Computed values

elementary step C$_{2}$H$_{5}$* → C$_{2}$H$_{4}$* + H* on the Al-terminated (110) surface of γ-TiAl / rev-vdW-DF2 / C-H distance in the transition state (breaking bond) 1.50 Å / magnitude of the transition state's imaginary frequency (rigid slab) 918 cm-1 / net Bader charge on the adsorbate in the transition state -0.89 e / zero-point correction to the forward barrier -0.15 eV
the reaction CH3CNCH* → CH2CNCH* + H* on Ir(111) / rev-vdW-DF2 / C-H distance in the transition state (breaking bond) 1.50 Å / magnitude of the transition state's imaginary frequency (rigid slab) 750 cm-1 / net Bader charge on the adsorbate in the transition state -0.21 e / zero-point correction to the forward barrier -0.13 eV
the reaction Co(tmeda)* → Co(CH3N(CH2)CH2CH2N(CH3)CH3)* + H* on Co/Si-terminated CoSi(100), tmeda: tetramethylethylenediamine / rev-vdW-DF2 / C-H distance in the transition state (breaking bond) 1.55 Å / magnitude of the transition state's imaginary frequency (rigid slab) 740 cm-1 / net Bader charge on the adsorbate in the transition state -0.14 e / zero-point correction to the forward barrier -0.14 eV
loss of one H atom from adsorbed CH$_{3}$CNCH$_{3}$ to the Cu(111) surface, leaving CH$_{3}$NCCH$_{2}$* and H* / rev-vdW-DF2 / C-H distance in the transition state (breaking bond) 1.77 Å / magnitude of the transition state's imaginary frequency (rigid slab) 1019 cm-1 / net Bader charge on the adsorbate in the transition state -0.66 e / zero-point correction to the forward barrier -0.19 eV
surface reaction CH$_{2}$CHCHCH* + O* ⟶ CH$_{2}$CHCHC* + OH* on the Rh(111) slab / rev-vdW-DF2 / C-H distance in the transition state (breaking bond) 1.43 Å / H-O distance in the transition state (forming bond) 1.27 Å / magnitude of the transition state's imaginary frequency (rigid slab) 1697 cm-1 / net Bader charge on the adsorbate in the transition state -0.90 e / zero-point correction to the forward barrier -0.15 eV
the reaction CH2NH2* → CHNH2* + H* on Ru(10-11) / rev-vdW-DF2 / C-H distance in the transition state (breaking bond) 1.57 Å / magnitude of the transition state's imaginary frequency (rigid slab) 914 cm-1 / net Bader charge on the adsorbate in the transition state -0.27 e / zero-point correction to the forward barrier -0.12 eV
reaction Mo(N(CH3)2)2* → Mo(CH3NCH2)(N(CH3)2)* + H* on Si-terminated Mo3Si(110) / rev-vdW-DF2 (remark: the barrier may be too low, as DFT didn't follow the whole path) / C-H distance in the transition state (breaking bond) 1.68 Å / magnitude of the transition state's imaginary frequency (rigid slab) 666 cm-1 / net Bader charge on the adsorbate in the transition state -0.29 e / zero-point correction to the forward barrier -0.14 eV
reaction (MeCp)* + O* → cyclo[C(CH2)CHCHCHCH]* + OH* on Pt(111) / rev-vdW-DF2 (remark: the barrier may be too low, as DFT didn't follow the whole path) / C-H distance in the transition state (breaking bond) 1.40 Å / H-O distance in the transition state (forming bond) 1.18 Å / magnitude of the transition state's imaginary frequency (rigid slab) 1082 cm-1 / net Bader charge on the adsorbate in the transition state -0.39 e / zero-point correction to the forward barrier -0.15 eV
*CH$_{3}$CH(CH)CH$_{3}$ → *CH$_{3}$CH(C)CH$_{3}$ + *H on the Al/Co-terminated CoAl(110) facet / rev-vdW-DF2 / C-H distance in the transition state (breaking bond) 1.41 Å / magnitude of the transition state's imaginary frequency (rigid slab) 302 cm-1 / net Bader charge on the adsorbate in the transition state -0.66 e / zero-point correction to the forward barrier -0.05 eV
the reaction CH3CCHC(CH)O* → CH3CCHC(C)O* + H* on Mo(321) / rev-vdW-DF2 / C-H distance in the transition state (breaking bond) 1.48 Å / magnitude of the transition state's imaginary frequency (rigid slab) 972 cm-1 / net Bader charge on the adsorbate in the transition state -2.31 e / zero-point correction to the forward barrier -0.12 eV
loss of one H atom from adsorbed CH$_{2}$NC to the Co(0001) surface, leaving CHNC* and H* / rev-vdW-DF2 / C-H distance in the transition state (breaking bond) 1.62 Å / magnitude of the transition state's imaginary frequency (rigid slab) 821 cm-1 / net Bader charge on the adsorbate in the transition state -0.90 e / zero-point correction to the forward barrier -0.18 eV
reaction Ni(acac)2* → Ni(CH3C(O)CC(CH3)O)(acac)* + H* on Al/Ni-terminated NiAl(110) precovered with 1.8 acac per nm², 1.64 nm² cell, acac: acetylacetonate / rev-vdW-DF2 / C-H distance in the transition state (breaking bond) 1.61 Å / magnitude of the transition state's imaginary frequency (rigid slab) 875 cm-1 / net Bader charge on the adsorbate in the transition state -1.86 e / zero-point correction to the forward barrier -0.17 eV
loss of one H atom from adsorbed CH$_{3}$CH$_{2}$C to the Ni(111) surface, leaving CH$_{3}$CHC* and H* / rev-vdW-DF2 / C-H distance in the transition state (breaking bond) 1.56 Å / magnitude of the transition state's imaginary frequency (rigid slab) 953 cm-1 / net Bader charge on the adsorbate in the transition state -0.39 e / zero-point correction to the forward barrier -0.16 eV
H atom transfer from adsorbed CH$_{3}$ to the Si-terminated C54-TiSi$_{2}$(111) surface, leaving CH$_{2}$* / rev-vdW-DF2 / C-H distance in the transition state (breaking bond) 1.67 Å / magnitude of the transition state's imaginary frequency (rigid slab) 920 cm-1 / net Bader charge on the adsorbate in the transition state -1.19 e / zero-point correction to the forward barrier -0.14 eV
the reaction cyclo[CH2CH2CHCHCH]* → CpH* + H* on Al-terminated θ-CuAl2(001) / rev-vdW-DF2 / C-H distance in the transition state (breaking bond) 1.76 Å / magnitude of the transition state's imaginary frequency (rigid slab) 708 cm-1 / net Bader charge on the adsorbate in the transition state -2.14 e / zero-point correction to the forward barrier -0.19 eV
the reaction CH3CHNCH3* → CH3CNCH3* + H* on Ru/Si-terminated CsCl-type RuSi(110) / rev-vdW-DF2 / C-H distance in the transition state (breaking bond) 1.53 Å / magnitude of the transition state's imaginary frequency (rigid slab) 622 cm-1 / net Bader charge on the adsorbate in the transition state -0.23 e / zero-point correction to the forward barrier -0.15 eV
the reaction CCHC* → CCC* + H* on Al-terminated Al3Ti(110) / rev-vdW-DF2 / C-H distance in the transition state (breaking bond) 1.32 Å / magnitude of the transition state's imaginary frequency (rigid slab) 1172 cm-1 / net Bader charge on the adsorbate in the transition state -3.52 e / zero-point correction to the forward barrier -0.16 eV
loss of one H atom from adsorbed W(CH$_{3}$) to the W(110) surface, leaving W(CH$_{2}$)* and H* / rev-vdW-DF2 / C-H distance in the transition state (breaking bond) 1.56 Å / magnitude of the transition state's imaginary frequency (rigid slab) 995 cm-1 / net Bader charge on the adsorbate in the transition state -0.48 e / zero-point correction to the forward barrier -0.12 eV
the reaction Ni(EtCp)2* → Ni(cyclo[C(CHCH3)CHCHCHCH])(EtCp)* + H* on Ni/Si-terminated NiSi(111) / rev-vdW-DF2 / C-H distance in the transition state (breaking bond) 1.68 Å / magnitude of the transition state's imaginary frequency (rigid slab) 551 cm-1 / net Bader charge on the adsorbate in the transition state -0.77 e / zero-point correction to the forward barrier -0.17 eV
surface reaction C$_{2}$H$_{5}$(a) → CH$_{3}$CH(a) + H(a) on the Si termination of hexagonal MoSi$_{2}$(10$\bar{1}$1) / rev-vdW-DF2 / C-H distance in the transition state (breaking bond) 1.66 Å / magnitude of the transition state's imaginary frequency (rigid slab) 891 cm-1 / net Bader charge on the adsorbate in the transition state -1.00 e / zero-point correction to the forward barrier -0.15 eV
the reaction Rh(CH2CHCH2)(CO)2* → Rh(CH2CHCH)(CO)2* + H* on Si-terminated MnP-type RhSi(011) (axes b < a < c) / rev-vdW-DF2 (remark: a lower path, on which other bonds change too, may exist) / C-H distance in the transition state (breaking bond) 1.58 Å / magnitude of the transition state's imaginary frequency (rigid slab) 952 cm-1 / net Bader charge on the adsorbate in the transition state -0.97 e / zero-point correction to the forward barrier -0.22 eV
C$_{2}$H$_{2}$* → CHC* + H* on the Si-terminated NbSi$_{2}$(10$\bar{1}$2) surface / rev-vdW-DF2 / C-H distance in the transition state (breaking bond) 1.50 Å / magnitude of the transition state's imaginary frequency (rigid slab) 955 cm-1 / net Bader charge on the adsorbate in the transition state -2.10 e / zero-point correction to the forward barrier -0.16 eV
reaction Sc(MeCp)2* → Sc(cyclo[C(CH2)CHCHCHCH])(MeCp)* + H* on Al/Sc-terminated Al3Sc(111) / rev-vdW-DF2 / C-H distance in the transition state (breaking bond) 1.77 Å / magnitude of the transition state's imaginary frequency (rigid slab) 896 cm-1 / net Bader charge on the adsorbate in the transition state -0.55 e / zero-point correction to the forward barrier -0.20 eV
C$_{2}$H$_{5}$* dissociation to C$_{2}$H$_{4}$* + H* over ε-TaN(10$\bar{1}$1) with N termination / rev-vdW-DF2 / C-H distance in the transition state (breaking bond) 1.52 Å / magnitude of the transition state's imaginary frequency (rigid slab) 626 cm-1 / net Bader charge on the adsorbate in the transition state -0.48 e / zero-point correction to the forward barrier -0.12 eV
reaction Ti(N(CH3)2)3(Cp)* → Ti(cyclo[CCHCHCHCH])(N(CH3)2)3* + H* on Si-terminated TiSi(210) (axes b < c < a) / rev-vdW-DF2 (remark: the barrier may be too low, as DFT didn't follow the whole path) / C-H distance in the transition state (breaking bond) 1.50 Å / magnitude of the transition state's imaginary frequency (rigid slab) 665 cm-1 / net Bader charge on the adsorbate in the transition state -0.74 e / zero-point correction to the forward barrier -0.19 eV
decomposition of CH$_{3}$CH$_{2}$CH$_{2}$C* to CH$_{3}$CH$_{2}$CHC* and H* on the Sc/Si-terminated (010) surface of ScSi indexed with c < a < b / rev-vdW-DF2 (remark: the program warned about an electronic state) / C-H distance in the transition state (breaking bond) 1.90 Å / magnitude of the transition state's imaginary frequency (rigid slab) 574 cm-1 / net Bader charge on the adsorbate in the transition state -1.88 e / zero-point correction to the forward barrier -0.17 eV
the reaction CH3CHCH3* → CH3CCH3* + H* on N/Ti-terminated TiN(100) / rev-vdW-DF2 / C-H distance in the transition state (breaking bond) 2.29 Å / magnitude of the transition state's imaginary frequency (rigid slab) 290 cm-1 / net Bader charge on the adsorbate in the transition state -0.78 e / zero-point correction to the forward barrier -0.20 eV